Calculations on a neutral vacancy on the hafnium sublattice in ScHf$_2$Co$_4$Si$_4$ (C2/m) (33-site supercell, all Δμ = 0 relative to the elemental phases) with r2SCAN+rVV10 (remark: doubtful: it includes the strain energy of another functional's geometry) yield a formation energy E$_f$ of 4.80 eV.
With r2SCAN+rVV10, we obtain for a (110) slab of Sc$_2$RhZn (Fm$\bar{3}$m) (t$_{film}$ = 4.6 Å) an electronic DOS in a window of about ±0.2 eV centered on the Fermi energy of 1.013 states/eV per atom.
With HSE06 hybrid DFT, we obtain for In substituting for Bi in tetragonal zircon BiVO4 (I41/amd) (1 in 8) a lattice constant a of 7.239 angstrom, a c of 6.409 angstrom, a mean distance between the dopant and its 8 nearest neighbours of 2.361 angstrom and a change in average atomic volume of -1.939 %.
Calculations on CsH$_2$SI (P2$_1$/m) with HSE06 hybrid DFT yield a calculated maximum gap around the Fermi energy of 4.725 eV and a calculated occupied-unoccupied gap of 4.725 eV.